Within DFT (r2SCAN), zinc substituted for silicon at the (131) twin boundary in C54-structured TiSi2 (substituted atom: Si, distance to boundary plane: 2.7 Å, area per solute: 0.73 nm², axis convention: a < b < c) (remark: not checked against measurements) is found to have an impurity segregation energy with respect to a substitutional lattice site in bulk TiSi2 (negative if bound) of -0.29 eV.